{"formula": "Li4Cl3Br", "sg": "R-3m", "xc": "PET-OMat-S (machine-learned potential)", "enthalpy of formation [eV atom⁻¹]": -1.88}